Al2FeMn2Ti2V [No. 115] was studied in DFT (PBEsol) (remark: doubtful), where its power reflection coefficient at 589 nm equals 52.12 %, its refractive index at 589 nm equals 3.992, its k at 589 nm equals 2.903, its refractive index at 193 nm equals 1.259 and its k at 193 nm equals 1.699. HfGa3 [Fmmm] was studied in BEEF-vdW, where its power reflection coefficient at 589 nm equals 63.48 %, its refractive index at 589 nm equals 5.260, its k at 589 nm equals 4.292, its refractive index at 193 nm equals 0.856 and its k at 193 nm equals 2.723. Within DFT (PBEsol), Al4HfTa [No. 216] is found to have a power reflection coefficient at 589 nm of 55.41 %, a refractive index at 193 nm of 1.439 and a k at 193 nm of 2.723. Within r2SCAN meta-GGA, AlInO8Os2 [No. 2] is found to have a power reflection coefficient at 589 nm of 18.48 %, a refractive index at 589 nm of 2.223, a k at 589 nm of 0.721, a refractive index at 193 nm of 2.250 and a k at 193 nm of 0.880. O6Ru2Sr [No. 162] was studied in r2SCAN meta-GGA (remark: doubtful: two programs disagree under PBEsol), where its power reflection coefficient at 589 nm equals 3.463 % and its refractive index at 589 nm equals 1.447. CIn5N4 [No. 87] was studied in DFT (PBEsol), where its power reflection coefficient at 589 nm equals 22.86 %, its refractive index at 589 nm equals 2.702, its k at 589 nm equals 0.554, its refractive index at 193 nm equals 1.396 and its k at 193 nm equals 2.053. Sr2HfZrO6 [P4/m] was studied in HSE06+BSE, where its power reflection coefficient at 589 nm equals 13.94 % and its refractive index at 589 nm equals 2.192. Within DFT (PBEsol), ZnPb3Se4 [Pm-3m] is found to have a power reflection coefficient at 589 nm of 52.55 %, a refractive index at 589 nm of 4.571, a k at 589 nm of 2.738, a refractive index at 193 nm of 1.087 and a k at 193 nm of 1.535. Within DFT (PBEsol), CuAl6 [R-3] is found to have a power reflection coefficient at 589 nm of 83.52 %, a refractive index at 589 nm of 2.187, a k at 589 nm of 6.551, a refractive index at 193 nm of 0.290 and a k at 193 nm of 2.239. Ge at the P position in copper thiophosphate [No. 121] (1 in 4) was studied in DFT (PBEsol), where its power reflection coefficient at 589 nm equals 30.59 %, its refractive index at 589 nm equals 3.264, its k at 589 nm equals 0.794, its refractive index at 193 nm equals 2.320 and its k at 193 nm equals 1.696. Within DFT (PBEsol), CuF8MgSr [No. 8] (remark: doubtful) is found to have a power reflection coefficient at 589 nm of 17.18 % and a k at 589 nm of 0.954. CoSiTi [No. 189] was studied in BEEF-vdW, where its power reflection coefficient at 589 nm equals 56.60 %, its refractive index at 589 nm equals 3.511, its k at 589 nm equals 3.465, its refractive index at 193 nm equals 1.843 and its k at 193 nm equals 2.021. Co12HfSi8Ti [No. 187] was studied in DFT (PBEsol), where its power reflection coefficient at 589 nm equals 50.22 %, its refractive index at 589 nm equals 3.179, its k at 589 nm equals 2.842, its refractive index at 193 nm equals 2.076 and its k at 193 nm equals 2.322. Al3GaLi8Rh4 [No. 215] was studied in LAK, where its power reflection coefficient at 589 nm equals 67.61 %, its refractive index at 589 nm equals 1.725, its refractive index at 193 nm equals 1.097 and its k at 193 nm equals 1.158. Within SCAN, vanadium monoselenide [No. 62] is found to have a power reflection coefficient at 589 nm of 46.95 %, a refractive index at 589 nm of 3.386, a k at 589 nm of 2.509, a refractive index at 193 nm of 1.748 and a k at 193 nm of 2.282. Within DFT (PBEsol), Ba7Ir2S12Sr [No. 155] is found to have a power reflection coefficient at 589 nm of 26.48 %, a refractive index at 589 nm of 3.078, a k at 589 nm of 0.341, a refractive index at 193 nm of 1.878 and a k at 193 nm of 1.615.